Calculations on V2AlO4 (Imma) with PBEsol yield a DOS near E_F (about ±0.4 eV) of 0.469 states/eV per atom, a spin polarisation in the vicinity of the Fermi level of 87.16 % and a highest spin moment of any atom of 2.272 μB.

Calculations on MnCoNi2 (Pmmm) (-1.2% uniaxial strain along [100]) with PBEsol yield a net spin moment of 0.00 μB/atom.

Calculations on MgHg3Ge2Se8 (C2) with AM05 yield a theoretical band gap of 0.51 eV.

With LDA, we obtain for a two-dimensional crystal of Cd₂Mg₂I₅Cl₃ (in-plane ε_xx = ε_yy = +4%) a theoretical lowest direct bandgap of 2.386 eV.

With PET-MAD-S 1.6 (machine-learned potential), we obtain for monoclinic Ga₆VNb (C2/m) a softest optical mode frequency at q = 0 (negative if unstable) of 92.74 cm⁻¹.

With CHGNet 0.3.0 (machine-learned potential), we obtain for trigonal TaTiHfN₃ (P3̄m1) a mean atomic volume of 10.7 Å³/atom.

With rVV10, we obtain for VSnS4 (C2/m) an a-axis lattice constant of 12.81 Å, a unit-cell parameter b of 3.530 Å, a lattice parameter c of 6.383 Å, a ρ of 3.947 g cm⁻³, a mean nearest-neighbour distance of 2.443 Å and a conventional unit-cell parameter β of 119.7 deg.

With PET-MAD-S 1.6 (machine-learned potential), we obtain for BaPbTi2O6 (P4/mmm) a mean atomic volume of 12.4 Å³/atom.

Calculations on orthorhombic AlGaAsSb (Pmm2) with LDA yield a mean atomic volume of 25.1 Å³/atom.

Calculations on vesignieite BaH₂Cu₃V₂O₁₀ (C2/m) (biaxial ε_∥ = -1%, (010) plane) with PBE yield a DOS near E_F (about ±0.4 eV) of 0.414 states/eV per atom, an energy relative to the unstrained structure of 0.857 meV atom⁻¹ and a half-trace of the in-plane stress tensor (compression negative) of -1.438 GPa.

With LDA+U, we obtain for NiO2 (Fd-3m) an E − E(R3̄m) of -4.46 meV atom⁻¹.

Calculations on orthorhombic CuAgMg (Imma) with PBEsol (remark: doubtful: it includes the strain energy of another functional's geometry) yield a ΔE_f of -0.09 eV/atom.